At the HSE06 hybrid DFT level, Li on Ga's site next to interstitial H in wurtzite GaN (P63mc) (charge 0, spin 1/2, about Cs symmetry, nucleus: Ga with 4 N at 1.94 to 1.95 Å, 4.76 Å from the atom with the most spin, mean of 2 alike) (remark: the isotropic part lacks core polarization) shows a principal value of A(⁶⁹Ga) closest to zero of -0.67 MHz, a ⁶⁹Ga principal hyperfine coupling constant (second largest in magnitude) of -7.08 MHz and a gallium-69 hyperfine parameter along the principal axis of strongest coupling of -7.25 MHz.
According to HSE06 hybrid DFT, Os on Ga's site in zinc-blende GaAs (F-43m) (charge 0, spin 1/2, about C3v symmetry, nucleus: Ga with 4 As at 2.45 to 2.46 Å, 4.09 Å from the atom with the most spin, mean of 3 alike) (remark: sensitive to the k-mesh; the isotropic part lacks core polarization) has a principal value of A(⁶⁹Ga) closest to zero of 214 MHz, a ⁶⁹Ga principal hyperfine coupling constant (second largest in magnitude) of 217 MHz and a gallium-69 hyperfine parameter along the principal axis of strongest coupling of 240 MHz.
According to HSE06 hybrid DFT, Ca on Ga's site next to In on Ga's site in β-Ga2O3 (C2/m) (charge 0, spin 1/2, on the Ga site with 6 O at a mean 2.00 Å and the Ga site with 6 O at a mean 2.00 Å, about C1 symmetry, nucleus: Ga with 6 O at 1.93 to 2.06 Å, 2.06 Å from the atom with the most spin) (remark: the isotropic part lacks core polarization) has a principal value of A(⁶⁹Ga) closest to zero of -43.7 MHz, a ⁶⁹Ga principal hyperfine coupling constant (second largest in magnitude) of -44.6 MHz and a gallium-69 hyperfine parameter along the principal axis of strongest coupling of -45.6 MHz.